Calculated properties

gaseous SF5Cl, name: chloropentafluorosulfur
functional: G0W0@ωB97X-D3(BJ)//ωB97X-D3(BJ)
binding energy of occupied level 7 counted down from the HOMO, degenerate levels counted once: 18.1 eV
binding energy of occupied level 8 counted down from the HOMO, degenerate levels counted once: 18.9 eV
binding energy of occupied level 9 counted down from the HOMO, degenerate levels counted once: 19.4 eV

gaseous IrF5, name: iridium pentafluoride
functional: G0W0@ωB97X-D3(BJ)//ωB97X-D3(BJ)
remark: not checked against measurements
binding energy of occupied level 7 counted down from the HOMO, degenerate levels counted once: 16.1 eV
binding energy of occupied level 8 counted down from the HOMO, degenerate levels counted once: 16.5 eV
binding energy of occupied level 9 counted down from the HOMO, degenerate levels counted once: 16.5 eV
binding energy of occupied level 10 counted down from the HOMO, degenerate levels counted once: 16.9 eV
binding energy of occupied level 11 counted down from the HOMO, degenerate levels counted once: 17.2 eV
binding energy of occupied level 12 counted down from the HOMO, degenerate levels counted once: 18.0 eV

gaseous BCl3(OH2), name: aquatrichloroboron
functional: G0W0@ωB97X-D3(BJ)//ωB97X-D3(BJ)
binding energy of occupied level 7 counted down from the HOMO, degenerate levels counted once: 15.9 eV
binding energy of occupied level 8 counted down from the HOMO, degenerate levels counted once: 17.1 eV
binding energy of occupied level 9 counted down from the HOMO, degenerate levels counted once: 19.8 eV

gaseous VCl3(OEt), name: trichloro(ethoxo)vanadium
functional: G0W0@ωB97X-D3(BJ)//ωB97X-D3(BJ)
remark: not checked against measurements
binding energy of occupied level 7 counted down from the HOMO, degenerate levels counted once: 12.4 eV
binding energy of occupied level 8 counted down from the HOMO, degenerate levels counted once: 12.4 eV
binding energy of occupied level 9 counted down from the HOMO, degenerate levels counted once: 12.8 eV
binding energy of occupied level 10 counted down from the HOMO, degenerate levels counted once: 12.9 eV
binding energy of occupied level 11 counted down from the HOMO, degenerate levels counted once: 13.1 eV
binding energy of occupied level 12 counted down from the HOMO, degenerate levels counted once: 13.3 eV

gaseous YCl2(OiPr), name: dichloro(isopropoxo)yttrium
functional: G0W0@ωB97X-D3(BJ)//ωB97X-D3(BJ)
remark: not checked against measurements
binding energy of occupied level 7 counted down from the HOMO, degenerate levels counted once: 13.7 eV
binding energy of occupied level 8 counted down from the HOMO, degenerate levels counted once: 14.1 eV
binding energy of occupied level 9 counted down from the HOMO, degenerate levels counted once: 15.1 eV
binding energy of occupied level 10 counted down from the HOMO, degenerate levels counted once: 15.7 eV
binding energy of occupied level 11 counted down from the HOMO, degenerate levels counted once: 16.5 eV
binding energy of occupied level 12 counted down from the HOMO, degenerate levels counted once: 19.5 eV

gaseous NbI, name: niobium monoiodide
functional: G0W0@ωB97X-D3(BJ)//ωB97X-D3(BJ)
remark: not checked against measurements
binding energy of occupied level 7 counted down from the HOMO, degenerate levels counted once: 10.2 eV
binding energy of occupied level 8 counted down from the HOMO, degenerate levels counted once: 10.5 eV
binding energy of occupied level 9 counted down from the HOMO, degenerate levels counted once: 20.0 eV
binding energy of occupied level 10 counted down from the HOMO, degenerate levels counted once: 37.6 eV
binding energy of occupied level 11 counted down from the HOMO, degenerate levels counted once: 38.8 eV

gaseous Sn(OAc), name: (acetato)tin
functional: G0W0@ωB97X-D3(BJ)//ωB97X-D3(BJ)
remark: not checked against measurements
binding energy of occupied level 7 counted down from the HOMO, degenerate levels counted once: 14.4 eV
binding energy of occupied level 8 counted down from the HOMO, degenerate levels counted once: 14.7 eV
binding energy of occupied level 9 counted down from the HOMO, degenerate levels counted once: 16.2 eV
binding energy of occupied level 10 counted down from the HOMO, degenerate levels counted once: 16.6 eV
binding energy of occupied level 11 counted down from the HOMO, degenerate levels counted once: 18.8 eV
binding energy of occupied level 12 counted down from the HOMO, degenerate levels counted once: 24.4 eV

gaseous Si(NEt2)(OMe)3, name: (diethylamino)trimethoxysilane
functional: G0W0@ωB97X-D3(BJ)//ωB97X-D3(BJ)
binding energy of occupied level 7 counted down from the HOMO, degenerate levels counted once: 12.3 eV
binding energy of occupied level 8 counted down from the HOMO, degenerate levels counted once: 12.3 eV
binding energy of occupied level 9 counted down from the HOMO, degenerate levels counted once: 13.0 eV
binding energy of occupied level 10 counted down from the HOMO, degenerate levels counted once: 13.1 eV
binding energy of occupied level 11 counted down from the HOMO, degenerate levels counted once: 13.4 eV
binding energy of occupied level 12 counted down from the HOMO, degenerate levels counted once: 14.0 eV